compound & symmetry & case & method & electron band mass [m₀] \\
\hline
Li6NbAsO8 & P2 & uniaxial [010] strain of +2% & PBEsol & 1.38 \\